First-principles data

According to r²SCAN, CaRhBe (P4/nmm) has a r2SCAN λ⟨ω²⟩ with spin-orbit correction where applied of 201 meV² and an α²F-weighted log-average phonon energy from r2SCAN, including any correction for SOC of 18.6 meV.

At the r²SCAN level, NaSmTe2 (R-3m) shows a clamped-ion permittivity ε_∞ computed with the r2SCAN functional of 6.70.

According to r2SCANh, Ag2MgSiTe4 (I-4) (remark: without LO-TO splitting) has a maximum zone-center phonon frequency (no LO-TO splitting) of 346 cm^-1.

At the r²SCAN level, CaMg4Sn2 (P4_2/mnm) shows a bulk elastic modulus of 44 GPa.

At the strained cells' stresses (r2SCAN+rVV10) level, Cd2ZnTe3 (Cc) (temperature: 900, bands: hse06, carriers: holes, doping: 19) shows a longitudinal modulus M passed to AMSET of 69 GPa.

According to r²SCAN, Hf2V2C3 (C2/m) has a cell volume per atom of 12 Å3/atom.

According to r²SCAN, Th6NiC4 (Cmcm) has a bulk elastic modulus of 101 GPa.

According to r²SCAN, ZnAl2O4 spinel (Fd-3m) has a highest directional κ_L at 300 K (r2SCAN) of 29.18 W m⁻¹ K⁻¹.